Computed values

Crystal	Space group	System	Functional	Remark	Result
Si4O5N2 on Si(001)	-	interstitial H (charge -1; 7.4 Å into the Si from the interface; nearest its centre are H at 0.0 Å, Si at 1.7 Å and Si at 2.3 Å) in a stack	PBEsol on HSE06 geometries	atoms' shifts narrowly missed their lab check; one small model of the interface	defect-induced Si 2p XPS binding energy shift in the initial-state approximation, averaged over 2 atoms located 2.8 Å from the center of the defect -0.29 eV; Si 2p ΔBE due to the defect (initial state, single atom, r = 3.0 Å from the defect centre) -0.26 eV; Si 2p ΔBE due to the defect (initial state, single atom, r = 4.1 Å from the defect centre) -0.51 eV; defect-induced Si 2p XPS binding energy shift in the initial-state approximation, averaged over 2 atoms located 4.4 Å from the center of the defect -0.27 eV; defect-induced Si 2p XPS binding energy shift in the initial-state approximation, averaged over 3 atoms located 4.5 Å from the center of the defect -0.29 eV
interstitial H in amorphous Sn-Zn oxide (Sn:Zn = 2:1)	-	Fermi level at the conduction band minimum, against ½H2	DD-PBE0	a learned potential made the glass; not checked against measurements; some of its traps are shallow in r2SCAN, and may ionise in a larger cell	standard deviation of the formation energy over sites, charge state -1 0.60 eV
amorphous In-Ga-Zn-O (In:Ga:Zn = 2:1:2)	-	Zn atom (bonded to 4 O; 3.15 Å from the defect) at an O vacancy (charge +2; the missing O was bonded to 1 In and 3 Zn; nearest metals Zn at 1.9 Å, Zn at 2.4 Å, Zn at 2.4 Å, In at 2.6 Å and Zn at 3.1 Å)	HSE06 on r²SCAN geometries	such values missed their lab check; a learned potential made the glass; the sign means little, as η is near 1	⁶⁷Zn quadrupole coupling C_Q (eQV_zz/h) -14.7 MHz
4H-silicon carbide	#186	fluorine–titanium defect pair (F_C–Ti_Si), 4H, charge state 0, S = 1/2, hexagonal Si and quasi-cubic C sites, approximately Cs symmetry	PBEsol on HSE06 geometries	-	summed spin population Σρ(C) 0.18 electrons; summed spin population Σρ(F) 0.06 electrons; summed spin population Σρ(Si) 0.32 electrons; summed spin population Σρ(Ti) 0.44 electrons
uncoated rutile-phase GeO₂(110)	-	ordered monolayer of the amine C4H11N (R-NH2 → RNH2*, R = butyl), grafting density 2.8 molecules/nm², 1 per simulation cell	BEEF-vdW on rev-vdW-DF2 geometries	this kind of calculation missed its lab check; sensitive to the slab's thickness; such changes were mostly too negative	work function change upon coating (vacuum level shift, no band bending) -2.79 eV
hydroxylated (001) surface of monoclinic HfO₂ with 7.6 bridging OH groups per nm²	-	F atom (bonded to Hf of the surface) of reacted HF (split into F (on Hf) and H (on O)), coverage = 0.95/nm2	r²SCAN+rVV10	other products may be lower	adsorbate–substrate bond distance d(F–Hf) 1.99 Å; height z (z = 0 at the top heavy atom of the adsorbate-free surface) 0.7 Å
amorphous In-Ga-Zn-O (In:Ga:Zn = 5:1:3)	-	In atom (with a share of the trapped electrons; neighbours O at 2.16, 2.17 and 2.57 Å; H at 1.74 Å; nearest metal In at 2.76 Å; 1.53 Å from the defect) at an O vacancy with one H 2.4 Å away (charge -1; as H on metal; the missing O was bonded to 2 In, 1 Ga and 1 Zn; the metals nearest to the vacant site are In at 1.5 Å, In at 1.8 Å, Zn at 2.6 Å, Ga at 2.9 Å and Zn at 3.7 Å)	r²SCAN ΔSCF	not checked against measurements; a learned potential made the glass; it may ionize in a larger cell; metals trap two of the electrons, and in HSE06 such forms are almost never as stable as charge +1; without the cell's charged background, about 0.2 eV higher per unit of positive charge	In 3d XPS binding energy shift vs. the mean over In atoms in the defect-free film -0.58 eV
W(110)-(2×1) with 0.5 ML of O in threefold hollow sites	-	C atom (in C2H6Al; bonded to 3 H and Al; one of 2 alike) of the adsorbed product of the step AlMe3 → AlMe2* + Me*, coverage = 0.88/nm2	r²SCAN+rVV10	the product may have lower forms	distance from C to its nearest bonded H neighbour 1.09 Å; maximum bond distance r_max(C–H) 1.10 Å; bond length d(C-Al) 1.95 Å; height z (z = 0 at the top heavy atom of the adsorbate-free surface) 2.5 Å
wurtzite gallium nitride	-	indium–lithium defect pair (In_Ga–Li_Ga), charge -2, Cs symmetry, local vibrational mode: the highest of 9, mostly of atoms other than the defect's Li	r2SCAN	may lie within the host's longitudinal optical band	fraction of the mode's kinetic energy on one N atom 1.99 Å from the defect Li atom 0.54; fraction of the mode's kinetic energy on one N atom 2.02 Å from the defect Li atom 0.11; fraction of the mode's kinetic energy on an N atom 2.03 Å from the defect's Li (larger fraction of 2 such atoms) 0.05; fraction of the mode's kinetic energy on an N atom 2.03 Å from the defect's Li (smaller fraction of 2 such atoms) 0.04
interstitial O₂ molecule in a-InGaZnO of composition In:Ga:Zn = 1:1:2	-	at the edge of a void, where it stays an S = 1 O₂ molecule at net charge 0, neither O attached to a metal, electron chemical potential at the CBM, O₂ gas reservoir	r2SCAN	a learned potential made the glass; not checked against measurements, and a related check on crystals missed; without dispersion; one site in one model	formation energy in charge state 0 0.71 eV
Tm-substituted Pbca ZrO₂ (antipolar orthorhombic), Tm/(all cations) = 6.25%, compensating O vacancy site fraction = 1.56%	-	σ = 0, single SQS configuration, Zr₃₀Tm₂O₆₃	r²SCAN+rVV10	not checked against measurements	pseudocubic short-axis length 5.046 Å; pseudocubic lattice parameter bpc, with apc ≤ bpc ≤ cpc 5.109 Å; largest pseudocubic lattice parameter 5.269 Å
SiH₂Cl₂ on unpassivated GaP(110)	-	coverage 0.80 per nm², reacted: split into SiH2Cl (on P) and Cl (on Ga), 1 Si-Cl bond opened	rev-vdW-DF2//r²SCAN+rVV10	the same calculation in r2SCAN+rVV10 missed its lab check; other products may be lower	energy change on reactive adsorption of the gas-phase molecule (negative if exothermic) -1.19 eV
rutile TiO2 with 1 Al for Ti and 1 interstitial H in 8 formula units	-	lowest arrangement found, (101) film clamped to the lattice of MoO2, space group P1	PBEsol	not checked against measurements; for one orientation of the dopants; the film keeps a shear from its dopants' order	in-plane epitaxial strain applied through basal lattice constant a (positive for tension) 5.64 %; in-plane film strain due to the mismatch in c (positive if tensile) -5.50 %
hexagonal lanthanum oxide	#164	yttrium–vacancy defect pair (Y_La–v_O), charge -1, spin 1/2, on the O site with 6 La at a mean 2.73 Å, about C1 symmetry, nucleus: O with 1 Y at 2.29 Å and 3 La at 2.31 to 2.35 Å, 4.56 Å from the atom with the most spin	r²SCAN on HSE06 geometries	this charge is never the stable one; the defect's images may have set the spin's place	eQV_zz/h at the ¹⁷O nucleus 0.84 MHz; Voronoi spin population of the atom 0.059 electrons
beta-gallium oxide	-	gallium-site gadolinium, Ga(oct) site, charge state 0, [defect] = 1 × 10²⁰ cm⁻³	PBEsol (partly with r²SCAN force constants) + T-matrix and Boltzmann transport	the same calculation in r2SCAN missed its lab check; the longest shear waves are probably too slow	average phonon-defect scattering rate at 1 THz due to force-constant changes only 0.64 ns⁻¹
Rh(hfac)(CO)₂* → Rh(CF₃C(O)CC(CF₃)O)(CO)₂* + H* on Rh(111) with 23.5 B atoms nm⁻² preadsorbed	-	1.57 nm² cell, hfac: hexafluoroacetylacetonate	harmonic transition-state theory on rev-vdW-DF2	this method missed its lab check on clean surfaces' barriers; the layer has a lower arrangement that the search missed; the barrier may be too high, as the path starts above the reactants' lowest state; the surface itself rearranges; the layer rearranges into a higher form than its reference, and a lower one may exist; the search may have missed a lower arrangement of the layer; only an estimate, as no saddle converged; may be too fast, as any rise to the separated fragments isn't counted	log₁₀ of the surface reaction probability per collision from the gas phase at 300 °C 0.0